crystal	system	functional	remark	log10 of an upper bound on the high-pressure rate constant in s⁻¹ (200 °C)	log10 of an upper bound on the high-pressure rate constant in s⁻¹ (300 °C)	log10 of an upper bound on the high-pressure rate constant in s⁻¹ (400 °C)
gas-phase reaction AlMe2(SiH3) → AlMe(SiH3) + Me	-	a collision-limit estimate on ωB97M-V//PBE0-D3(BJ)	not checked against measurements	-20.3	-13.6	-8.9
gas-phase reaction SiH3F → SiH2F + H	-	a collision-limit estimate on CCSD(T)//PBE0-D3(BJ)	not checked against measurements	-26.4	-18.7	-13.4
gas-phase reaction PdCl2 → PdCl + Cl	-	a collision-limit estimate on ωB97M(2)//PBE0-D3(BJ)	not checked against measurements; spin-orbit coupling is treated only roughly	-6.4	-2.4	0.4
the gas-phase reaction Ir(iPr-amd)(cod) → Ir(iPr-amd) + cod	cod: 1,5-cyclooctadiene, iPr-amd: N,N'-diisopropylacetamidinato	a collision-limit estimate on PBE0-D3(BJ)	not checked against measurements	-31.0	-21.9	-15.5
gas-phase reaction BMe2Br → BMe2 + Br	-	a collision-limit estimate on ωB97M(2)//PBE0-D3(BJ)	not checked against measurements	-32.4	-23.8	-17.7
the gas-phase reaction [Zn(Me-amd)2]2 → 2 Zn(Me-amd)2	Me-amd: N,N'-dimethylacetamidinato	a collision-limit estimate on ωB97M-V//PBE0-D3(BJ)	not checked against measurements	6.7	9.3	11.1
the gas-phase reaction VBr → V + Br	-	a collision-limit estimate on ωB97M-V//PBE0-D3(BJ)	not checked against measurements; a ground state's spin is unsure	-24.1	-17.3	-12.6
gas-phase reaction SiH2Cl2 → SiHCl2 + H	-	a collision-limit estimate on ωB97M(2)//PBE0-D3(BJ)	not checked against measurements	-25.5	-18.0	-12.8
gas-phase reaction Ga(Me-amd)3 → Ga(Me-amd)2 + Me-amd	Me-amd: N,N'-dimethylacetamidinato	a collision-limit estimate on r²SCAN-D4//PBE0-D3(BJ)	not checked against measurements	-16.4	-9.9	-5.3
gas-phase reaction Si(OH)2 → Si(OH) + OH	-	a collision-limit estimate on r²SCAN-D4//PBE0-D3(BJ)	not checked against measurements	-38.4	-28.6	-21.7
gas-phase reaction AlCl2(NiPr2) → AlCl2 + NiPr2	-	a collision-limit estimate on ωB97M(2)//PBE0-D3(BJ)	not checked against measurements	-22.5	-15.0	-9.8
gas-phase reaction VO(OH)3 → VO(OH)2 + OH	-	a collision-limit estimate on r²SCAN-D4//PBE0-D3(BJ)	not checked against measurements	-27.5	-19.5	-13.9
gas-phase reaction SnH3(OSiMe3) → SnH3 + OSiMe3	-	a collision-limit estimate on ωB97M-V//PBE0-D3(BJ)	not checked against measurements	-25.4	-17.8	-12.4
gas-phase reaction TaCl4 → TaCl3 + Cl	-	a collision-limit estimate on r²SCAN-D4//PBE0-D3(BJ)	not checked against measurements; a ground state's spin is unsure	-31.5	-23.2	-17.3
gas-phase reaction [ZnMe(OEt)]2 → 2 ZnMe(OEt)	-	a collision-limit estimate on r²SCAN-D4//PBE0-D3(BJ)	not checked against measurements	2.8	5.7	7.8
the gas-phase reaction Ge(NMe2)3(OiPr) → Ge(NMe2)2(OiPr) + NMe2	-	a collision-limit estimate on ωB97M-V//PBE0-D3(BJ)	not checked against measurements	-13.5	-7.6	-3.4
gas-phase reaction SnCl2(py) → SnCl2 + pyridine	py: pyridine	a collision-limit estimate on CCSD(T)//PBE0-D3(BJ)	not checked against measurements	7.4	9.3	10.6
gas-phase reaction ZnHBr → ZnH + Br	-	a collision-limit estimate on ωB97M(2)//PBE0-D3(BJ)	not checked against measurements	-28.2	-20.5	-15.1
gas-phase reaction ZrCl(NMe2)3 → ZrCl(NMe2)2 + NMe2	-	a collision-limit estimate on PBE0-D3(BJ)	not checked against measurements	-19.7	-12.8	-7.9
the gas-phase reaction V(NtBu)(OMe)3 → V(NtBu)(OMe)2 + OMe	-	a collision-limit estimate on PBE0-D3(BJ)	not checked against measurements	-17.2	-10.8	-6.3
the gas-phase reaction HfCl4(py) → HfCl4 + pyridine	py: pyridine	a collision-limit estimate on ωB97M(2)//PBE0-D3(BJ)	not checked against measurements	6.7	8.7	10.0
gas-phase reaction Sn(iPr-amd)2 → Sn(iPr-amd) + iPr-amd	iPr-amd: N,N'-diisopropylacetamidinato	a collision-limit estimate on PBE0-D3(BJ)	not checked against measurements	-9.5	-3.9	0.0
the gas-phase reaction GaCpMe2 → GaMe2 + Cp	-	a collision-limit estimate on ωB97M(2)//PBE0-D3(BJ)	not checked against measurements	-13.1	-7.4	-3.4
gas-phase reaction CoCp(C4H6) → CoCp + butadiene	C4H6: butadiene	a collision-limit estimate on PBE0-D3(BJ)	not checked against measurements	-5.3	-0.9	2.2
gas-phase reaction CoF3 → CoF2 + F	-	a collision-limit estimate on CCSD(T)//PBE0-D3(BJ)	not checked against measurements; a large T1 diagnostic; the program warned about an electronic state	-18.9	-12.8	-8.5
gas-phase reaction AlMe2Cl(py) → AlMe2Cl + pyridine	py: pyridine	a collision-limit estimate on ωB97M-V//PBE0-D3(BJ)	not checked against measurements	5.0	7.3	9.0
gas-phase reaction GeMe(NMe2)3 → Ge(NMe2)3 + Me	-	a collision-limit estimate on ωB97M-V//PBE0-D3(BJ)	not checked against measurements	-16.9	-10.7	-6.4
gas-phase reaction RhH(PF3)4 → RhH(PF3)3 + PF3	-	a collision-limit estimate on CCSD(T)//PBE0-D3(BJ)	not checked against measurements	6.1	8.7	10.4
gas-phase reaction LaCp2(tBu) → LaCp2 + tBu	-	a collision-limit estimate on ωB97M(2)//PBE0-D3(BJ)	not checked against measurements	-5.7	-1.3	1.8
the gas-phase reaction InMe2(StBu) → InMe2 + StBu	-	a collision-limit estimate on PBE0-D3(BJ)	not checked against measurements	-14.4	-8.5	-4.3
gas-phase reaction Ti(iPr)(NMe2)3 → Ti(NMe2)3 + iPr	-	a collision-limit estimate on PBE0-D3(BJ)	not checked against measurements	-4.3	-0.1	2.8
gas-phase reaction SiH2(NH3) → SiH2 + NH3	-	a collision-limit estimate on r²SCAN-D4//PBE0-D3(BJ)	not checked against measurements	3.5	5.8	7.4